DFT results

B3LYP-D4/C-PCM gives the third transition state in the aqueous cleavage of the Si-N bond of Si(NH2)2-NH in the ring Si(NH2)2NH(SiH2NH)3 (a cluster model of silicon nitride) by HF2⁻ (3 further explicit waters, etchant at 1 mol/L, associative path; at this point: Si-N breaks) a Si–N distance to the leaving group of 2.494 angstrom and an imaginary frequency (absolute value) of 127 cm-1.

B3LYP-D4/C-PCM gives the third intermediate along the aqueous H₂F₃⁻ etching pathway of SiCN, modeled as Si-N bond cleavage in the Si(CH₃)(NH₂)₂-NHSiH₃ cluster (3 further explicit waters, etchant at 1 mol/L, associative path; at this point: adduct) a Si–N distance to the leaving group of 1.843 angstrom.

B3LYP-D4/C-PCM gives the first intermediate (INT1) in the aqueous reaction of H₃PO₄ with Si(NH₂)₂(OH)-NHSiH₃ (silicon nitride cluster model, Si-N scission) (2 further explicit waters, etchant at 1 mol/L, associative path; at this point: adduct) a Si–N distance to the leaving group of 1.718 angstrom.

B3LYP-D4/C-PCM gives the SiF₃-NHSi(OH)₃ cluster model of silicon nitride at the third transition state of Si–N cleavage by H₃PO₄(aq) (3 further explicit waters, etchant at 1 mol/L, associative path; at this point: Si-O forms) a Si–N distance to the leaving group of 1.924 angstrom, an imaginary frequency (absolute value) of 79 cm-1, a r(Si–O, forming) of 3.038 angstrom and an entering group–reaction centre–leaving group angle of 68 degrees.

B3LYP-D4/C-PCM gives the sixth transition state in the aqueous cleavage of the Si-N bond of SiF3-N(SiH3)2 (a cluster model of silicon nitride) by H3PO4 (2 further explicit waters, etchant at 1 mol/L, associative path; at this point: Si-N breaks and H transfer) a Si–N distance to the leaving group of 2.918 angstrom and an imaginary frequency (absolute value) of 55 cm-1.

B3LYP-D4/C-PCM gives TS1 for Si–N bond cleavage in Si(OH)₃–NHSiH₃ (silicon nitride cluster model) by HF₂⁻ in water (no further explicit waters, etchant at 1 mol/L, associative path; at this point: Si-F forms) a Si–N distance to the leaving group of 1.722 angstrom, an imaginary frequency (absolute value) of 107 cm-1, a r(Si–F, forming) of 2.092 angstrom and an entering group–reaction centre–leaving group angle of 84 degrees.

B3LYP-D4/C-PCM predicts that the third transition state in the aqueous cleavage of the Si-N bond of SiCl(OH)2-NHSiH3 (a cluster model of nitride with leftover Cl) by HF2⁻ with NH4⁺ (3 further explicit waters, etchant at 1 mol/L, its parts already together, associative path; at this point: Si-N breaks) has a Si–N distance to the leaving group of 2.421 angstrom and an imaginary frequency (absolute value) of 172 cm-1.

B3LYP-D4/C-PCM predicts that the SiF₃-N(CH₃)₂ cluster model of SiCN at the third transition state of silicon–nitrogen bond scission by HF₂⁻ in water (3 further explicit waters, etchant at 1 mol/L, associative path; at this point: Si-F forms) has a Si–N distance to the leaving group of 1.939 angstrom, an imaginary frequency (absolute value) of 66 cm-1, a r(Si–F, forming) of 2.890 angstrom and an entering group–reaction centre–leaving group angle of 68 degrees.